crystal  system  method  remark  min(apc, bpc, cpc) [angstrom]  bpc (apc ≤ bpc ≤ cpc) [angstrom]  largest pseudocubic lattice parameter [angstrom]
non-polar orthorhombic (Pbcn) Hf0.5Zr0.5O2 with Se on 6.25% of the anion sites  stress-free, one quasi-random Hf16Zr16O60Se4 cell  LDA  not checked against measurements  5.044  5.200  5.563
polar orthorhombic (Pca21) HfO2 with La on 6.25% of the cation sites and compensating vacancies on 1.56% of the O sites  clamped to the polar phase's (001) plane at 0% biaxial strain, in its own lowest orientation, one quasi-random Hf30La2O63 cell  r²SCAN+rVV10  not checked against measurements  5.043  5.091  5.263
polar orthorhombic (Pca21) HfO2 with Y on 6.25% of the cation sites and compensating vacancies on 1.56% of the O sites  clamped to the polar phase's (111) plane at -2% biaxial strain, in its own lowest orientation, one quasi-random Hf30Y2O63 cell  LDA  not checked against measurements  4.968  4.997  5.146
monoclinic (P21/c) ZrO2 with Sr on 3.12% of the cation sites, compensating vacancies on 1.56% of the O sites and uncompensated vacancies on 3.12% of the O sites  stress-free, one quasi-random Zr31SrO61 cell  PBEsol  not checked against measurements  5.126  5.222  5.284
(Y, Mo) co-doped monoclinic HfO2 (P21/c) with 12.5% Y and 6.25% Mo on the cation sites  stress-free, one quasi-random Hf26Y4Mo2O64 cell  LDA  not checked against measurements  5.077  5.167  5.220
polar orthorhombic (Pca21) Hf0.5Zr0.5O2 with Be on 3.12% of the cation sites and compensating vacancies on 1.56% of the O sites  clamped to the polar phase's (001) plane at 0% biaxial strain, in its own lowest orientation, one quasi-random Zr16Hf15BeO63 cell  r²SCAN+rVV10  not checked against measurements  5.038  5.081  5.244
antipolar Pbca-HfO2 with 9.38% of the host cations replaced by scandium and 9.38% by phosphorus  stress-free, one quasi-random Hf26Sc3P3O64 cell  LDA  not checked against measurements  4.973  5.021  5.168
Hf0.5Zr0.5O2:Sc,Cl (P21/c monoclinic) with 6.25% cation-site Sc and 3.12% anion-site Cl  stress-free, one quasi-random Hf15Zr15Sc2O62Cl2 cell  LDA  not checked against measurements  5.077  5.194  5.203
Hf0.75Zr0.25O2 with the monoclinic P21/c structure, Ga acceptors on 12.5% of the cation sublattice, O-site vacancies (3.12%) providing charge compensation  stress-free, one quasi-random Hf21Zr7Ga4O62 cell  LDA  not checked against measurements  5.066  5.087  5.222
antipolar Pbca phase of Hf0.5Zr0.5O2 with 6.25% Ce substitution on the cation sublattice  clamped to the polar phase's (001) plane at +3% biaxial strain, in its own lowest orientation, one quasi-random Hf15Zr15Ce2O64 cell  LDA  not checked against measurements  4.869  5.175  5.371
Y/V co-doped tetragonal HfO2 (P42/nmc) with 6.25% Y and 6.25% V on the cation sites  stress-free, one quasi-random Hf28Y2V2O64 cell  PBEsol  not checked against measurements; the tetragonal cell is distorted, and is tetragonal only on average  5.058  5.075  5.190
HfO2 in the tetragonal P42/nmc structure with Be replacing 3.12% of the cations, charge-balanced by vacancies on 1.56% of the O sites  clamped to the polar phase's (111) plane at -2% biaxial strain, in its own lowest orientation, one quasi-random Hf31BeO63 cell  LDA  not checked against measurements; the tetragonal cell is distorted, and is tetragonal only on average  5.023  5.024  5.056
polar orthorhombic (Pca21) ZrO2 with Al on 6.25% of the cation sites and Ta on 6.25% of the cation sites  clamped to the polar phase's (001) plane at 0% biaxial strain, in its own lowest orientation, one quasi-random Zr28Al2Ta2O64 cell  r2SCAN  not checked against measurements  5.030  5.071  5.295
non-polar orthorhombic (Pbcn) Hf0.5Zr0.5O2 with Zn on 6.25% of the cation sites and W on 6.25% of the cation sites  stress-free, one quasi-random Hf14Zr14Zn2W2O64 cell  r2SCAN  not checked against measurements  4.919  5.209  5.728
polar orthorhombic (Pca21) ZrO2 with La on 12.5% of the cation sites and compensating vacancies on 3.12% of the O sites  clamped to the polar phase's (001) plane at -2% biaxial strain, in its own lowest orientation, one quasi-random Zr28La4O62 cell  r²SCAN+rVV10  not checked against measurements; the best-oriented polar phase is strongly distorted  5.037  5.169  5.330
HfO2 with the monoclinic P21/c structure, Lu acceptors on 6.25% of the cation sublattice, O-site vacancies (1.56%) providing charge compensation  clamped to the polar phase's (111) plane at -2% biaxial strain, in its own lowest orientation, one quasi-random Hf30Lu2O63 cell  LDA  not checked against measurements; the monoclinic phase is strongly distorted  4.996  5.098  5.275
polar orthorhombic (Pca21) HfO2 with Sc on 6.25% of the cation sites and compensating vacancies on 1.56% of the O sites  clamped to the polar phase's (111) plane at -3% biaxial strain, in its own lowest orientation, one quasi-random Hf30Sc2O63 cell  PBEsol  not checked against measurements  4.973  5.008  5.151
antipolar Pbca-ZrO2 with 3.12% of the host cations replaced by silicon and 3.12% by cerium  stress-free, one quasi-random Zr30SiCeO64 cell  PBEsol  not checked against measurements  5.025  5.083  5.240
La-doped antipolar orthorhombic Pbca ZrO2 with 6.25% La on the cation sites and 1.56% charge-compensating O vacancies on the O sites  clamped to the polar phase's (001) plane at -3% biaxial strain, in its own lowest orientation, one quasi-random Zr30La2O63 cell  r2SCAN  not checked against measurements  4.946  5.157  5.348
tetragonal (P42/nmc) HfO2 co-doped with Al on 3.12% and Sc on 3.12% of the cation sites, with compensating vacancies on 1.56% of the O sites  stress-free, one quasi-random Hf30AlScO63 cell  HSE06  not checked against measurements; the tetragonal cell is distorted, and is tetragonal only on average  5.065  5.089  5.185
non-polar Pbcn phase of HfO2 with 6.25% of the cations replaced by Ba and 6.25% by Mo  stress-free, one quasi-random Hf28Ba2Mo2O64 cell  PBEsol  not checked against measurements  4.984  5.168  5.668
antipolar Pbca-HfO2 with 3.12% of the host cations replaced by silicon and 3.12% by tin  stress-free, one quasi-random Hf30SiSnO64 cell  PBEsol  not checked against measurements  4.982  5.045  5.200
non-polar orthorhombic (Pbcn) ZrO2 with S on 3.12% of the anion sites  stress-free, Zr32O62S2 cell  PBEsol  not checked against measurements  5.053  5.200  5.626
Al/Mo co-doped tetragonal Hf0.5Zr0.5O2 (P42/nmc) with 12.5% Al and 6.25% Mo on the cation sites  stress-free, one quasi-random Hf13Zr13Al4Mo2O64 cell  r²SCAN+rVV10  not checked against measurements; the tetragonal cell is distorted, and is tetragonal only on average  5.020  5.035  5.215
antipolar orthorhombic (Pbca) ZrO2 with Al on 12.5% of the cation sites and compensating vacancies on 3.12% of the O sites, with the dopants filling adjacent cation planes in turn, normal to the polar phase's a axis  stress-free, Zr28Al4O62 cell  r2SCAN  not checked against measurements  5.034  5.078  5.194
non-polar orthorhombic (Pbcn) HfO2 with Al on 6.25% of the cation sites and Mo on 3.12% of the cation sites  stress-free, one quasi-random Hf29Al2MoO64 cell  r²SCAN+rVV10  not checked against measurements  4.871  5.161  5.667
Ca/Ta co-doped tetragonal HfO2 (P42/nmc) with 3.12% Ca and 6.25% Ta on the cation sites  stress-free, one quasi-random Hf29Ta2CaO64 cell  HSE06  not checked against measurements; the tetragonal cell is distorted, and is tetragonal only on average  5.086  5.091  5.149
ZrO2 in the antipolar orthorhombic Pbca structure with a non-compensated O vacancy content of 1.56% (per O site)  clamped to the polar phase's (001) plane at +2% biaxial strain, in its own lowest orientation, Zr32O63 cell  r2SCAN  not checked against measurements  4.962  5.174  5.390
polar orthorhombic (Pca21) ZrO2 with N on 3.12% of the anion sites and compensating vacancies on 1.56% of the O sites  clamped to the polar phase's (001) plane at 0% biaxial strain, in its own lowest orientation, Zr32O61N2 cell  PBEsol  not checked against measurements  5.054  5.089  5.252
monoclinic (P21/c) Hf0.5Zr0.5O2 with Tm on 12.5% of the cation sites and compensating vacancies on 3.12% of the O sites  stress-free, one quasi-random Hf14Zr14Tm4O62 cell  PBEsol  not checked against measurements  5.155  5.204  5.308
antipolar orthorhombic (Pbca) Hf0.5Zr0.5O2 with Sr on 6.25% of the cation sites and Nb on 12.5% of the cation sites  stress-free, one quasi-random Hf13Zr13Nb4Sr2O64 cell  r²SCAN+rVV10  not checked against measurements  5.025  5.084  5.256